Calculated properties

DFT-r2SCAN gives CuNb2S5O [P1] (+4.5% uniaxial strain along [010]) a mean transverse strain ε_trans of -1.249 %.